| Compound | Symmetry | Case | Theory | Remark | Result |
|---|---|---|---|---|---|
| the reactant complex of the gas-phase protolysis Al(CH3CH(CH3)O)(CH3)2 + PH3 → Al(CH3)2(PH2) + CH3CH(CH3)OH | - | singlet | ωB97X-D3(BJ) | - | Al-O distance (bond that the reaction breaks) 1.73 Å; Al-O Mayer bond order (bond that the reaction breaks) 1.03; H-P distance (bond that the reaction breaks) 1.41 Å; H-P Mayer bond order (bond that the reaction breaks) 0.97; Al-P distance (bond that the reaction forms) 2.58 Å; Al-P Mayer bond order (bond that the reaction forms) 0.39 |
| pristine α-Al$_{2}$O$_{3}$(1$\bar{1}$02) | - | ordered monolayer of the amine C12H27N (R-NH2 → RNH2*, R = dodecyl), surface density 2.74 molecules per nm², 2 in each cell | BEEF-vdW on rev-vdW-DF2 geometries | this kind of calculation missed its lab check; such changes were mostly too negative | change in work function on coating (the step in the vacuum level, with no band bending) -2.03 eV |
| interstitial H in amorphous In-Ga-Zn-O with an In:Ga:Zn atomic ratio of 3:1:1 | - | sample #5, 168 atoms | r²SCAN + transition-state theory | a learned potential made the glass; the activation energy is too high, to judge by measurements | activation energy of the defect's diffusivity (charge +1, 100 to 400 °C) 1.06 eV; log10 of the diffusivity's Arrhenius prefactor in cm²/s (charge +1, 100 to 400 °C) -1.6 |
| atomic O adsorbed on Si-terminated Mo3Si(110) precovered with 17.7 O per nm² | - | 1.35 nm² cell | rev-vdW-DF2 | the surface itself rearranges; the layer rearranges into a lower form than its reference; the layer has a lower arrangement that the search missed; may include a further rebuilding of the surface | net Bader charge on the adsorbate -1.36 e; work function change on adsorption -0.08 eV; highest harmonic wavenumber of the adsorbate 582 cm-1 |
| gas-phase ion-pair formation e⁻ + In(OH)(Me-amd)2 → In(OH)(Me-amd)⁺ + Me-amd⁻ + e⁻ | - | Me-amd: N,N'-dimethylacetamidinato | ωB97M-V//ωB97X-D3(BJ) | not checked against measurements | thermochemical threshold energy at 0 K 7.74 eV |
| AlCl₃(ads) on (Al,Ni)-terminated NiAl(110) with CH₂CHCH₂(ads) already present at 3.2 nm⁻² | - | slab cell with a surface area of 0.94 nm² | optB88-vdW//rev-vdW-DF2 | the same calculation in rev-vdW-DF2 missed its lab check on clean surfaces | adsorption energy (negative if bound) -1.89 eV; change in adsorption energy from the clean surface (positive if weaker) -0.16 eV |
| reaction AlH(acac)* → Al(acac)* + H* on Al/Cu-terminated η2-CuAl(001) (axes b < c < a) | - | acac: acetylacetonate | RPBE//rev-vdW-DF2 | this method puts whole depositions too far uphill | reaction energy (each species adsorbed separately) 0.61 eV |
| oxidation by H$_{2}$SO$_{5}$ in water of the Si-C bond of SiF$_{3}$-CH$_{2}$SiH$_{3}$, a molecular model of SiC or SiCO | - | stepwise oxidation by 1 molar preassociated etchant with 3 added explicit waters | LC-ωPBE-D3(BJ)/SMD//B3LYP-D4 | this method missed its lab check; in ωB97M-V/SMD it lies below a neighboring minimum, so is no barrier from that side | Gibbs energy of the first transition state relative to the separated reactants (Si-O forms and H transfer, 25 °C) 58.1 kJ/mol |
| Rh(111) (clean) | - | band of the antisymmetric deformation of CH3 bonded to N (the lower in wavenumber of 2 such; 2 modes per cell) at the reacting site after the step SiMe3(NMe2) → SiMe3* + NMe2*, cell covering 1.0 square nanometres | r²SCAN+rVV10 | such values missed their lab check in r2SCAN+rVV10; the product may have lower forms | harmonic wavenumber of the band's lowest mode 1377 cm-1; harmonic wavenumber of the band's highest mode 1399 cm-1 |
| N at the transition state for diffusion into the stepped Mo(321) surface | - | 5.4 N/nm² (3/cell), weakest-bound adatom, surface ↔ subsurface (≤ 2.15 Å deep), most stable site of each, rest on the surface | rev-vdW-DF2 | a whole plane shifted sideways, so it may depend on the slab's size; the highest saddle may be that of a move along the surface; the saddle leads to a state with another adatom moved | height of N above the clean surface's top atoms -0.37 Å; distance from N to the nearest Mo 1.92 Å; distance from N to the nearest other N of the layer 3.32 Å; Bader charge of N -1.23 e |
| CF3CO adsorbed on Ir(111) precovered with 2.9 I per nm² | - | 1.03 nm² cell | RPBE//rev-vdW-DF2 | the same calculation in rev-vdW-DF2 missed its lab check on clean surfaces | formation energy (against H2O(g), CH4(g), HF(g) and H2(g)) 5.13 eV; change in adsorption energy from the clean surface (positive if weaker) 0.16 eV |
| tantalum metal | Im$\bar{3}$m | unsupported nanowire of diameter 2.04 nm with its axis along [100], made, 60 atoms per period | PBEsol on rescaled r²SCAN geometries | this method missed its lab check on elements' work functions | work function 4.21 eV |